{"compound": "SnZnSbP", "space_group": "#9", "method": "AMSET without the carriers' screening of phonons (r²SCAN's bands fitted to HSE06's, with spin-orbit coupling)", "AMSET-predicted Seebeck coefficient α at n_h = 10¹⁹ cm⁻³ and T = 600 K [uV/K]": 287, "Fröhlich scattering rate for holes in the pristine material at 600 K [per ps]": 22.1, "relative contribution of polar optical phonons to hole scattering in the pure crystal at 600 K [%]": 82}
{"compound": "Bi₄Te₃Se₃", "space_group": "#160", "system": "temperature: 600, bands: hse06, carriers: holes, doping: 19", "method": "AMSET without the carriers' screening of phonons (r²SCAN's bands fitted to HSE06's, with spin-orbit coupling)", "AMSET-predicted Seebeck coefficient α at n_h = 10¹⁹ cm⁻³ and T = 600 K [uV/K]": 128, "peak thermoelectric power factor (PF) for holes calculated with AMSET at 600 K [μW/(cm K²)]": 7.8, "(S²σ)_max for hole doping along the highest-PF axis (AMSET, T = 600 K) [μW/(cm K²)]": 9.7, "thermoelectric power factor (PF) anisotropy ratio, best/worst axis, with hole doping optimized for the best axis (AMSET, T = 600 K)": 2.4, "ZT_max (p-type, T = 600 K, κ_ph assumed)": 0.36}
{"compound": "AlTe", "space_group": "P63/mmc", "method": "AMSET without the carriers' screening of phonons (r²SCAN's bands fitted to HSE06's, with spin-orbit coupling)", "AMSET-predicted Seebeck coefficient α at n_h = 10¹⁹ cm⁻³ and T = 600 K [uV/K]": 294, "Fröhlich scattering rate for holes in the pristine material at 600 K [per ps]": 58.4}
{"compound": "SnPtSe", "space_group": "#198", "method": "AMSET without the carriers' screening of phonons (r²SCAN's bands fitted to HSE06's, with spin-orbit coupling)", "AMSET-predicted Seebeck coefficient α at n_h = 10¹⁹ cm⁻³ and T = 600 K [uV/K]": 410, "Fröhlich scattering rate for holes in the pristine material at 600 K [per ps]": 31.9, "relative contribution of polar optical phonons to hole scattering in the pure crystal at 600 K [%]": 87, "AMSET electrical conductivity at 600 K for a hole concentration of 10¹⁹ cm⁻³ [S/cm]": 193}
{"compound": "InZn₂CuSe₄", "space_group": "#121", "system": "temperature: 600, bands: hse06, carriers: holes, doping: 19", "method": "AMSET without the carriers' screening of phonons (r²SCAN's bands fitted to HSE06's, with spin-orbit coupling)", "AMSET-predicted Seebeck coefficient α at n_h = 10¹⁹ cm⁻³ and T = 600 K [uV/K]": 432, "peak thermoelectric power factor (PF) for holes calculated with AMSET at 600 K [μW/(cm K²)]": 17.2, "(S²σ)_max for hole doping along the highest-PF axis (AMSET, T = 600 K) [μW/(cm K²)]": 17.4, "thermoelectric power factor (PF) anisotropy ratio, best/worst axis, with hole doping optimized for the best axis (AMSET, T = 600 K)": 1.0, "ZT_max (p-type, T = 600 K, κ_ph assumed)": 0.61}
{"compound": "Bi4Te3S3", "space_group": "R3m", "system": "temperature: 600, bands: hse06, carriers: holes, doping: 19", "method": "AMSET without the carriers' screening of phonons (r²SCAN's bands fitted to HSE06's, without spin-orbit coupling)", "AMSET-predicted Seebeck coefficient α at n_h = 10¹⁹ cm⁻³ and T = 600 K [uV/K]": 253, "peak thermoelectric power factor (PF) for holes calculated with AMSET at 600 K [μW/(cm K²)]": 3.2, "(S²σ)_max for hole doping along the highest-PF axis (AMSET, T = 600 K) [μW/(cm K²)]": 4.6, "thermoelectric power factor (PF) anisotropy ratio, best/worst axis, with hole doping optimized for the best axis (AMSET, T = 600 K)": 10.4, "ZT_max (p-type, T = 600 K, κ_ph assumed)": 0.17}
{"compound": "PtGeSe", "space_group": "Pca21", "method": "AMSET without the carriers' screening of phonons (r²SCAN's bands fitted to HSE06's, with spin-orbit coupling)", "AMSET-predicted Seebeck coefficient α at n_h = 10¹⁹ cm⁻³ and T = 600 K [uV/K]": 401, "Fröhlich scattering rate for holes in the pristine material at 600 K [per ps]": 33.2, "relative contribution of polar optical phonons to hole scattering in the pure crystal at 600 K [%]": 80, "AMSET electrical conductivity at 600 K for a hole concentration of 10¹⁹ cm⁻³ [S/cm]": 146}
{"compound": "GaAl2N3", "space_group": "Cmc21", "system": "temperature: 600, bands: hse06, carriers: holes, doping: 19", "method": "AMSET without the carriers' screening of phonons (r²SCAN's bands fitted to HSE06's, with spin-orbit coupling)", "AMSET-predicted Seebeck coefficient α at n_h = 10¹⁹ cm⁻³ and T = 600 K [uV/K]": 456, "peak thermoelectric power factor (PF) for holes calculated with AMSET at 600 K [μW/(cm K²)]": 9.4, "(S²σ)_max for hole doping along the highest-PF axis (AMSET, T = 600 K) [μW/(cm K²)]": 9.8, "thermoelectric power factor (PF) anisotropy ratio, best/worst axis, with hole doping optimized for the best axis (AMSET, T = 600 K)": 1.0, "ZT_max (p-type, T = 600 K, κ_ph assumed)": 0.38}
{"compound": "SnCa₃Te₄", "space_group": "#166", "system": "temperature: 600, bands: hse06, carriers: holes, doping: 19", "method": "AMSET without the carriers' screening of phonons (r²SCAN's bands fitted to HSE06's, with spin-orbit coupling)", "AMSET-predicted Seebeck coefficient α at n_h = 10¹⁹ cm⁻³ and T = 600 K [uV/K]": 314, "peak thermoelectric power factor (PF) for holes calculated with AMSET at 600 K [μW/(cm K²)]": 2.3, "(S²σ)_max for hole doping along the highest-PF axis (AMSET, T = 600 K) [μW/(cm K²)]": 4.0, "thermoelectric power factor (PF) anisotropy ratio, best/worst axis, with hole doping optimized for the best axis (AMSET, T = 600 K)": 295.9, "ZT_max (p-type, T = 600 K, κ_ph assumed)": 0.11}
{"compound": "CdInSbTe", "space_group": "Pca21", "system": "temperature: 600, bands: hse06, carriers: holes, doping: 19", "method": "AMSET without the carriers' screening of phonons (r²SCAN's bands fitted to HSE06's, with spin-orbit coupling)", "AMSET-predicted Seebeck coefficient α at n_h = 10¹⁹ cm⁻³ and T = 600 K [uV/K]": 359, "peak thermoelectric power factor (PF) for holes calculated with AMSET at 600 K [μW/(cm K²)]": 14.2, "(S²σ)_max for hole doping along the highest-PF axis (AMSET, T = 600 K) [μW/(cm K²)]": 16.4, "thermoelectric power factor (PF) anisotropy ratio, best/worst axis, with hole doping optimized for the best axis (AMSET, T = 600 K)": 1.3, "ZT_max (p-type, T = 600 K, κ_ph assumed)": 0.59}
{"compound": "CaIn2P2", "space_group": "P63/mmc", "system": "temperature: 600, bands: hse06, carriers: holes, doping: 19", "method": "AMSET without the carriers' screening of phonons (r²SCAN's bands fitted to HSE06's, with spin-orbit coupling)", "AMSET-predicted Seebeck coefficient α at n_h = 10¹⁹ cm⁻³ and T = 600 K [uV/K]": 257, "peak thermoelectric power factor (PF) for holes calculated with AMSET at 600 K [μW/(cm K²)]": 9.5, "(S²σ)_max for hole doping along the highest-PF axis (AMSET, T = 600 K) [μW/(cm K²)]": 19.8, "thermoelectric power factor (PF) anisotropy ratio, best/worst axis, with hole doping optimized for the best axis (AMSET, T = 600 K)": 4.5, "ZT_max (p-type, T = 600 K, κ_ph assumed)": 0.42}
{"compound": "Mg₂Ge₂As₃P", "space_group": "#5", "system": "temperature: 600, bands: hse06, carriers: holes, doping: 19", "method": "AMSET without the carriers' screening of phonons (r²SCAN's bands fitted to HSE06's, without spin-orbit coupling)", "AMSET-predicted Seebeck coefficient α at n_h = 10¹⁹ cm⁻³ and T = 600 K [uV/K]": 362, "peak thermoelectric power factor (PF) for holes calculated with AMSET at 600 K [μW/(cm K²)]": 24.2, "(S²σ)_max for hole doping along the highest-PF axis (AMSET, T = 600 K) [μW/(cm K²)]": 26.6, "thermoelectric power factor (PF) anisotropy ratio, best/worst axis, with hole doping optimized for the best axis (AMSET, T = 600 K)": 1.2, "ZT_max (p-type, T = 600 K, κ_ph assumed)": 0.71}